Calculated properties

According to r2SCAN meta-GGA, Ta3B2 (P4/mbm) (face: (2 0 1), rich: B) has a minimum surface energy among (201) terminations at the B-rich end of the chemical potential range of 3.26 J m-2.